First-principles data

Compound & System & Method & Remark & log10(reaction probability per collision from the gas) at 300 °C, site blocking by the layer ignored \\
\hline
the reaction MoCp(CO)2(NO)* → Mo(CO)2(NO)* + (Cp)* on Mo(110) precovered with 11.4 H per nm² & 1.75 nm² cell & harmonic transition-state theory on rev-vdW-DF2 & this method missed its lab check on clean surfaces' barriers; DFT didn't follow the whole path; may be too fast, as any rise to the separated fragments isn't counted & 0.0 \\
HCOOH* dissociation to HCOO* + H* on CO/Ru(0001) with 9.8 CO species/nm² & cell cross-section 1.02 nm^2 & harmonic transition-state theory on rev-vdW-DF2 & this method missed its lab check on clean surfaces' barriers; any barrier to entering the layer is left out & -0.1 \\
*N$_2$H$_4$ → *NH$_2$NH + *H on Rh(111) predosed with chlorine to 6.0 atoms nm⁻² & cell cross-section 1.01 nm^2 & harmonic transition-state theory on optB88-vdW//rev-vdW-DF2 & the same calculation in rev-vdW-DF2 missed its lab check on clean surfaces' barriers; any barrier to entering the layer is left out & 0.0 \\
Al(C$_2$H$_5$)$_3$* dissociation to Al(C$_2$H$_5$)$_2$* and C$_2$H$_5$* on the Al-terminated θ-CuAl$_2$(001) surface at a precoverage of 6.2 C$_2$H$_5$ nm⁻² & cell cross-section 1.46 nm^2 & harmonic transition-state theory on RPBE//rev-vdW-DF2 & the surface itself rearranges; the layer rearranges into a higher form than its reference, and a lower one may exist; may be too fast, as any rise to the separated fragments isn't counted & -52.2 \\